Calculated properties

At the DFT-r2SCAN level, Rb3NaIr2O8 (No. 12) shows an electron mass parallel to the b-axis of 2.9 m0 and an electron m* (∥ a) of 28 m0.
At the r²SCAN+U level, CaFeTi2O6 (No. 137) shows a me* in the ab plane of 0.87 m0 and a conduction-band effective mass along c of 1.4 m0.
According to r²SCAN+U, Y2NiPdO6 (No. 12) has a conduction-band effective mass 9° off the bc-plane normal of 2.2 m0, an electron mass parallel to the b-axis of 7.7 m0 and a me* (9° from [001]) of 8.0 m0.
At the DFT-r2SCAN level, ZnIn2SnP4 (No. 121) shows a me* in the ab plane of 0.096 m0 and a conduction-band effective mass along c of 0.11 m0.
According to DFT-r2SCAN, SrCuZnF6 (No. 5) has an effective mass mn* for electrons 17° away from the a axis of 18 m0 and an electron mass parallel to the b-axis of 37 m0.
At the r²SCAN+rVV10 level, KNaCe2Se4 (No. 10) shows an electron mass parallel to the b-axis of 12 m0 and an effective mass mn* for electrons 4° away from the a axis of 41 m0.
At the DFT-r2SCAN level, SiO2 (No. 20) shows an electron m* (∥ a) of 0.56 m0, an electron mass parallel to the b-axis of 0.56 m0 and a conduction-band effective mass along c of 0.56 m0. Measurements on SiO2 (amorphous) find an electron mass of 0.5 m_e (film, tunnelling effective mass, thermally grown thin oxide, Fowler-Nordheim tunnelling).
According to r²SCAN+rVV10, TlEuBr3 (No. 63) has an electron m* (∥ a) of 0.37 m0, an electron mass parallel to the b-axis of 0.52 m0 and a conduction-band effective mass along c of 0.60 m0.
According to DFT-r2SCAN, Eu(SeO3)Cl (No. 62) has a conduction-band effective mass along c of 45 m0.
At the r²SCAN+rVV10 level, K2Bi2SeS3 (No. 1) shows an effective mass mn* for electrons 9° away from the a axis of 0.13 m0, an electron effective mass at 18° from [1−11] of 0.86 m0 and an electron effective mass at 21° from [111] of 3.4 m0.
At the DFT-r2SCAN level, Ru4O3F9 (No. 1) shows an electron effective mass at 6° from [1−10] of 3.0 m0 and an electron effective mass along [110] of 15 m0.
At the r²SCAN+rVV10 level, Al2TeS2 (No. 109) shows a me* in the ab plane of 0.49 m0 and a conduction-band effective mass along c of 0.58 m0.
At the DFT-r2SCAN level, Y3BiO7 (No. 2) shows a conduction-band effective mass at 28° to the b direction of 0.72 m0, an effective mass mn* for electrons 19° away from the a axis of 0.87 m0 and an electron effective mass at 35° from the normal to the ab plane of 1.1 m0.
At the DFT-r2SCAN level, Fr3AmF8 (No. 139) shows a me* in the ab plane of 17 m0.
At the r²SCAN+rVV10 level, CsBaSb (No. 129) shows a me* in the ab plane of 0.60 m0 and a conduction-band effective mass along c of 2.4 m0.
According to DFT-r2SCAN, KB4O6F (Cc) has an electron effective mass at 5° from the normal to the ab plane of 0.50 m0, an electron mass parallel to the b-axis of 0.72 m0 and an effective mass mn* for electrons 5° away from the a axis of 0.77 m0.